Q: What does PET-MAD-S 1.6+D3(BJ) (machine-learned potential) give for Sc2CF2 in R-3m, rhombohedral?
A: The elastic tensor component C44 is 11.29 GPa and the Poisson's ratio (Voigt–Reuss–Hill average) is 0.261.

Q: What does HSE06+D3(BJ) give for Cu2MoBr6 in R-3, rhombohedral?
A: The elastic tensor component C44 is 6.78 GPa, the highest spin moment of any atom is 1.671 μ_B and the Poisson's ratio (Voigt–Reuss–Hill average) is 0.314.

Task: estimate the PET-MAD-S 1.6 (machine-learned potential) result for CdZn5S4Se2 in P3m1, trigonal.
Answer: elastic tensor component C44 23.33 GPa, Poisson's ratio (Voigt–Reuss–Hill average) 0.315, speed of sound (longitudinal, polycrystalline) 4.728 km/s, transverse elastic wave velocity in the polycrystal 2.457 km/s and Debye temperature from elastic constants 294.3 K

Q: What does PET-OMat-S (machine-learned potential) give for InGaAlSb3 in P3m1, trigonal?
A: The elastic tensor component C44 is 20.43 GPa, the Poisson's ratio (Voigt–Reuss–Hill average) is 0.274, the calculated Vickers hardness (empirical relation) is 3.370 GPa, the speed of sound (longitudinal, polycrystalline) is 3.808 km/s, the transverse elastic wave velocity in the polycrystal is 2.123 km/s and the Debye temperature from elastic constants is 221.1 K.

Task: estimate the PET-OMAD-S (machine-learned potential) result for MgScS2 in R-3m, rhombohedral.
Answer: elastic tensor component C44 64.56 GPa, Poisson's ratio (Voigt–Reuss–Hill average) 0.261, speed of sound (longitudinal, polycrystalline) 6.928 km/s, transverse elastic wave velocity in the polycrystal 3.940 km/s and Debye temperature from elastic constants 504.6 K

Q: What does SevenNet-0 (machine-learned potential) give for Fe2Co3Pt in P4mm, tetragonal (remark: doubtful: it relaxed to a cell whose proportions differ from the given one's by over 8%)?
A: The elastic tensor component C44 is 104.7 GPa, the Poisson's ratio (Voigt–Reuss–Hill average) is 0.235, the speed of sound (longitudinal, polycrystalline) is 4.452 km/s, the transverse elastic wave velocity in the polycrystal is 2.620 km/s and the Debye temperature from elastic constants is 381.3 K.

Q: What does PET-OMat-S (machine-learned potential) give for Sr4BiTe2Br in I4/mmm, tetragonal?
A: The elastic tensor component C44 is 12.69 GPa, the Poisson's ratio (Voigt–Reuss–Hill average) is 0.241, the speed of sound (longitudinal, polycrystalline) is 3.215 km/s, the transverse elastic wave velocity in the polycrystal is 1.877 km/s and the Debye temperature from elastic constants is 184.3 K.

Q: What does GFN1-xTB (tight binding) give for Pb4SnSe2Te3 in R3m, rhombohedral?
A: The elastic tensor component C44 is 113.4 GPa, the Poisson's ratio (Voigt–Reuss–Hill average) is 0.281, the speed of sound (longitudinal, polycrystalline) is 4.296 km/s, the transverse elastic wave velocity in the polycrystal is 2.371 km/s and the Debye temperature from elastic constants is 260.7 K.

Q: What does MACE-MPA-0 (machine-learned potential) give for YSc2N in R-3m?
A: The elastic tensor component C44 is 23.76 GPa, the Poisson's ratio (Voigt–Reuss–Hill average) is 0.280, the speed of sound (longitudinal, polycrystalline) is 5.753 km/s, the transverse elastic wave velocity in the polycrystal is 3.180 km/s and the Debye temperature from elastic constants is 389.7 K.

Task: estimate the AM05 result for Ba2SrNBi in P4/mmm, tetragonal.
Answer: elastic tensor component C44 33.65 GPa, Poisson's ratio (Voigt–Reuss–Hill average) 0.206, speed of sound (longitudinal, polycrystalline) 3.566 km/s, transverse elastic wave velocity in the polycrystal 2.169 km/s and Debye temperature from elastic constants 225.8 K

Q: What does MACE-MPA-0+D3(BJ) (machine-learned potential) give for K5AuO2Te in P4/mmm, tetragonal?
A: The elastic tensor component C44 is 6.52 GPa, the Poisson's ratio (Voigt–Reuss–Hill average) is 0.303, the speed of sound (longitudinal, polycrystalline) is 3.327 km/s, the transverse elastic wave velocity in the polycrystal is 1.768 km/s and the Debye temperature from elastic constants is 190.8 K.

Task: estimate the DFT (LDA) result for RuCuTi2 in Fm-3m, cubic.
Answer: elastic tensor component C44 81.45 GPa, Poisson's ratio (Voigt–Reuss–Hill average) 0.404, speed of sound (longitudinal, polycrystalline) 5.696 km/s, transverse elastic wave velocity in the polycrystal 2.281 km/s and Debye temperature from elastic constants 321.4 K

Task: estimate the PET-OMAD-S (machine-learned potential) result for CaZrPt2Al in I-4m2, tetragonal.
Answer: elastic tensor component C44 23.91 GPa and Poisson's ratio (Voigt–Reuss–Hill average) 0.400

Task: estimate the MACE-MPA-0 (machine-learned potential) result for CaMgSe2 in P4/mmm, tetragonal.
Answer: elastic tensor component C44 31.35 GPa, Poisson's ratio (Voigt–Reuss–Hill average) 0.238, speed of sound (longitudinal, polycrystalline) 5.069 km/s, transverse elastic wave velocity in the polycrystal 2.973 km/s and Debye temperature from elastic constants 340.1 K

Q: What does DFT-PBEsol give for HfW5Ga2 in P-4m2?
A: The elastic tensor component C44 is 92.53 GPa, the Poisson's ratio (Voigt–Reuss–Hill average) is 0.289, the speed of sound (longitudinal, polycrystalline) is 4.939 km/s, the transverse elastic wave velocity in the polycrystal is 2.689 km/s and the Debye temperature from elastic constants is 356.8 K.

Q: What does PET-MAD-S 1.6 (machine-learned potential) give for Sc2Au2ZnCu in I4/mmm, tetragonal?
A: The elastic tensor component C44 is 41.73 GPa, the Poisson's ratio (Voigt–Reuss–Hill average) is 0.333, the speed of sound (longitudinal, polycrystalline) is 4.002 km/s, the transverse elastic wave velocity in the polycrystal is 2.004 km/s and the Debye temperature from elastic constants is 259.4 K.